Calculated properties

4H-carborundum (P6<sub>3</sub>mc), nitrogen at an interstitial site, 4H polytype, charge 0, spin 1/2, about Cs symmetry, nucleus: Si with 4 C at 1.85 to 1.89 Å, 4.4 Å from the atom with the most spin, mean of 2 alike by HSE => atomic spin population (Voronoi partitioning) 0.007 electrons, s contribution to the site's PAW-sphere spin magnetisation 0.002 electrons, p-orbital spin population in the atom's PAW sphere 0.004 electrons
diamond cubic Si (Fd-3m), Ge on Si's site next to interstitial N, charge 0, spin 1/2, about Cs symmetry, nucleus: Si with 1 N at 1.73 Å and 3 Si at 2.29 to 2.66 Å, with the most spin by r²SCAN on HSE06 geometries => atomic spin population (Voronoi partitioning) 0.416 electrons
monoclinic HfO2 (P21/c), W on Hf's site, charge +1, spin 1/2, about C1 symmetry, nucleus: Hf with 7 O at 2.04 to 2.28 Å, 3.41 Å from the atom with the most spin by DD-PBE0 on HSE06 geometries => atomic spin population (Voronoi partitioning) 0.006 electrons
InGaZnO4 (P2/m), Au on Ga's site, Ga and Zn ordered in rows, charge +1, spin 1/2, about Cs symmetry, nucleus: In with 6 O at 2.13 to 2.23 Å, 4.85 Å from the atom with the most spin, mean of 2 alike by PBEsol on HSE06 geometries => atomic spin population (Voronoi partitioning) 0.000 electrons
wurtzite ZnO (P63mc), interstitial N, charge +2, spin 1/2, about Cs symmetry, nucleus: O with 4 Zn at 1.93 to 1.98 Å, 4.17 Å from the atom with the most spin, mean of 2 alike by r²SCAN on HSE06 geometries (remark: this charge is never the stable one) => atomic spin population (Voronoi partitioning) 0.004 electrons
beta-trisilicon tetranitride, pair made of a silicon-on-nitrogen antisite defect and a nitrogen-site vacancy, charge +1, spin 1/2, on the N site with 3 Si at a mean 1.73 Å and the N site with 3 Si at a mean 1.74 Å, about C1 symmetry, nucleus: Si with 4 N at 1.72 to 1.74 Å, 5.93 Å from the atom with the most spin by PBEsol on HSE06 geometries => atomic spin population (Voronoi partitioning) 0.010 electrons
rutile stannic oxide, substitutional titanium impurity at the tin site, charge +1, spin 1/2, about C2v symmetry, nucleus: Sn with 6 O at 2.02 to 2.20 Å, 2.2 Å from the atom with the most spin, mean of 2 alike by PBEsol on HSE06 geometries => atomic spin population (Voronoi partitioning) -0.005 electrons
zincblende Si<sub>0.5</sub>Ge<sub>0.5</sub>, germanium–silicon divacancy, an ordered alloy, charge -3, spin 1/2, about C1 symmetry, nucleus: Si with 4 Ge at 2.41 to 2.45 Å, 5.57 Å from the atom with the most spin by r²SCAN on HSE06 geometries (remark: sensitive to the k-mesh) => atomic spin population (Voronoi partitioning) 0.030 electrons
low quartz (silicon dioxide), silver at an interstitial site, charge +2, spin 1/2, about C2 symmetry, nucleus: Si with 4 O at 1.59 to 1.66 Å, 3.36 Å from the atom with the most spin, mean of 2 alike by PBEsol on HSE06 geometries => atomic spin population (Voronoi partitioning) 0.000 electrons
GaAs (gallium(III) arsenide), arsenic–gallium divacancy, charge -1, spin 1/2, about Cs symmetry, nucleus: Ga with 4 As at 2.45 to 2.47 Å, 4.07 Å from the atom with the most spin by DD-PBE0 on HSE06 geometries (remark: this charge is never the stable one) => atomic spin population (Voronoi partitioning) 0.021 electrons
HfSiO4 (I41/amd), vacancy of Si, charge -3, spin 1/2, about Cs symmetry, nucleus: Hf with 8 O at 1.97 to 2.42 Å, 2.13 Å from the atom with the most spin by DD-PBE0 on HSE06 geometries (remark: this charge is never the stable one) => atomic spin population (Voronoi partitioning) -0.006 electrons
rutile TiO2 (P42/mnm), Fe on Ti's site, charge +2, spin 2, about Cs symmetry, nucleus: Ti with 6 O at 1.86 to 2.08 Å, 2.98 Å from the atom with the most spin by HSE => atomic spin population (Voronoi partitioning) -0.005 electrons, s contribution to the site's PAW-sphere spin magnetisation 0.002 electrons, p-orbital spin population in the atom's PAW sphere 0.002 electrons, d contribution to the site's PAW-sphere spin magnetisation -0.009 electrons